{"formula": "magnesia(110) surface", "case": "10.5 Å slab", "xc": "PBEsol", "remark": "doubtful: it includes the strain energy of another functional's geometry", "surface energy per unit area [J/m²]": 2.53, "measured": "MgO (Fm-3m): mean surface energy = 1.2 J/m² (298 K)"}
{"formula": "bismuth oxide bromide", "case": "lead-on-bismuth substitution in a sheet, 1 in every 8 substituted", "xc": "PBEsol", "net magnetic moment of the simulation cell (spin only) [μB]": 1, "largest atomic spin magnetic moment [μB]": 0.193}
{"formula": "GaInSc2O6", "sg": "P-3m1", "xc": "PBEsol", "ΘD (elastic) [K]": 431.9}
{"formula": "Sn3Si4", "sg": "R3m", "case": "Al substituting for Si (site 1 of 8), 4.17% Al", "xc": "vdW-DF2", "DOS within ~0.4 eV of EF [states/eV per atom]": 0.153}
{"formula": "InAl3O6", "sg": "Cm", "xc": "PBE", "remark": "doubtful: it includes the strain energy of another functional's geometry", "heat of formation [eV per atom]": -2.55}
{"formula": "C15b Ni4MgCa", "case": "neutral nickel-on-magnesium antisite, 24 atoms per supercell", "xc": "PBE", "DOS within ~0.4 eV of EF [states/eV per atom]": 1.094}
{"formula": "InGaAl2P4", "sg": "Cm", "xc": "LAK", "computed energy band gap [eV]": 2.19}
{"formula": "BiRh2", "sg": "Fm-3m", "case": "neutral native rhodium interstitial, 24 atoms per supercell", "xc": "r2SCAN", "maximum change in position of a host atom [Å]": 0.040}
{"formula": "Cu2SrS2", "sg": "I4/mmm", "case": "arsenic-on-sulfur substitution, 1 in every 10 substituted", "xc": "PBEsol", "ΔE_sub [eV]": 1.72}
{"formula": "chalcopyrite-type zinc tin antimonide", "case": "aluminum-on-tin substitution, 25% Al doping", "xc": "LDA", "a [Å]": 6.174, "lattice constant c [Å]": 12.35, "mean dopant–neighbour distance over the 4 closest atoms [Å]": 2.658, "volumetric strain based on volume per atom [%]": -2.680}
{"formula": "WNb2", "sg": "P-3m1", "case": "neutral H interstitial, under +1% of biaxial strain in the (0001) plane ({111} on the underlying cubic axes), 27-atom cell, W-rich", "xc": "PBE", "energy of formation [eV]": -0.16}
{"formula": "PtCuAl3", "sg": "P3m1", "case": "(11-20) surface, 8.5 Å film", "xc": "RPBE", "remark": "doubtful: it includes the strain energy of another functional's geometry", "surface energy per unit area [J/m²]": 1.04}
{"formula": "AlGaP2(11-20) surface", "sg": "P3m1", "case": "7.7 Å slab", "xc": "PBEsol", "mean nearest-neighbour distance [Å]": 2.321, "vertical distance between the film's topmost and bottommost nuclei [Å]": 6.177, "shortest interatomic distance [Å]": 2.294}
{"formula": "AlGaInSb3(11-20) surface", "sg": "P3m1", "case": "8.9 Å slab", "xc": "PW91", "remark": "doubtful: it includes the strain energy of another functional's geometry", "surface energy per unit area [J/m²]": 0.41}
{"formula": "NbTa3O10", "sg": "P1", "xc": "PBEsol", "heat of formation [eV per atom]": -2.84}
{"formula": "SnTiPb2O6", "sg": "I4mm", "case": "neutral oxygen vacancy (site 2 of 3), 30-atom simulation cell, with respect to the elemental phases", "xc": "MACE-MPA-0 (machine-learned potential)", "energy of formation [eV]": 3.16}
{"formula": "YLa3O6", "sg": "Pm", "case": "fluorine-on-oxygen substitution (site 6 of 6), 8.33% F doping", "xc": "PBE0", "remark": "doubtful: the moment doesn't fit the electron count, so bands are partly filled on this k-mesh", "computed largest spacing between adjacent energy levels near the Fermi level [eV]": 4.425, "computed HOMO-LUMO energy gap ΔEHL [eV]": 0.000, "net magnetic moment of the simulation cell (spin only) [μB]": 0.500, "largest atomic spin magnetic moment [μB]": 0.044}
{"formula": "bcc Fe", "sg": "Im-3m", "case": "(110) surface, 12.0 Å film", "xc": "PBEsol", "DOS within ~0.2 eV of EF [states/eV per atom]": 1.085, "spin polarization near the Fermi level [%]": 20.11, "largest atomic spin magnetic moment [μB]": 2.551}
{"formula": "PtCdF6", "sg": "R-3", "case": "neutral platinum vacancy, 32 atoms per supercell", "xc": "PBE", "average outward breathing displacement of the defect's nearest neighbours [Å]": 0.445, "maximum change in position of a host atom [Å]": 0.451}
{"formula": "Ag3Ca3AsP2", "sg": "P-62m", "xc": "LDA", "heat of formation [eV per atom]": -0.86}
{"formula": "Cd3SSeTe", "sg": "Imm2", "case": "(100) surface, 6.6 Å film", "xc": "PBE", "surface energy per unit area [J/m²]": 0.27}
{"formula": "Au3Pd2", "case": "(100) slab, roughly 8 Å in thickness, a {211} face of the cubic parent, outermost palladium substituted with platinum", "xc": "PBEsol", "remark": "doubtful", "DOS within ~0.2 eV of EF [states/eV per atom]": 0.725}
{"formula": "CdHg4SeTe4(11-20) surface", "sg": "R3m", "case": "6.8 Å slab", "xc": "PBE+D3(BJ)", "valence band maximum below the vacuum level [eV]": 4.92}
{"formula": "Cs2PdHgI6", "sg": "I4/mmm", "xc": "PBE", "heat of formation [eV per atom]": -0.92}